Computed values

HfI2 [P21/m]; HSE06; theoretical Eg 0.84 eV
Sr3W2O9 [C2/c]; DD-r2SCANH with spin-orbit coupling; theoretical Eg 5.06 eV
LaZn4 [I4/mmm]; r2SCAN; theoretical Eg 0.00 eV
MgPtI6 [P-31m]; HSE06; theoretical Eg 1.58 eV
zirconium tetrabromide [P2/c]; HSE06+D3; theoretical Eg 3.82 eV
SrPbI4 [P2/c]; HSE06; theoretical Eg 3.50 eV
CeBiO3(IO3) [Pca21]; HSE06; theoretical Eg 2.81 eV
CaAl2P2 [R-3m]; HSE06; theoretical Eg 0.80 eV
PbHgO3 [R-3c]; r2SCAN; theoretical Eg 0.00 eV
SrCd3Ga2 [P6/mmm]; r2SCAN; theoretical Eg 0.00 eV
K2Cu2ZrS4 [C2/m]; HSE06; theoretical Eg 0.72 eV
Rb7CaLu6F27 [Immm]; HSE06; theoretical Eg 8.14 eV